{"compound": "parallel bilayer of WGe2N4 in AbBcBbA AbBcBbA stacking", "system": "stacking sequence read from the bottom up, capital letters denote anions", "method": "rev-vdW-DF2", "remark": "not checked against measurements", "ΔE relative to AbBcBbA BcCaCcB stacking [meV per unit cell]": 65.24, "interlayer distance between facing atomic planes [Å]": 3.461}
{"compound": "a parallel bilayer of MoSi2N4 in AbBcBbA AbBcBbA stacking", "system": "at +2% biaxial strain, sites lettered from the bottom, anions in capitals", "method": "HSE06-D3(BJ) on r2SCAN+rVV10 geometries", "remark": "not checked against measurements; sensitive to the layer spacing, which this method didn't relax", "ΔE relative to AbBcBbA BcCaCcB stacking [meV per unit cell]": 96.74}
{"compound": "parallel bilayer of MoGe2N4 in AbBcBbA AbBcBbA stacking", "system": "stacking sequence read from the bottom up, capital letters denote anions", "method": "HSE06-D3(BJ) on r2SCAN+rVV10 geometries", "remark": "not checked against measurements; sensitive to the layer spacing, which this method didn't relax", "ΔE relative to AbBcBbA BcCaCcB stacking [meV per unit cell]": 102.55}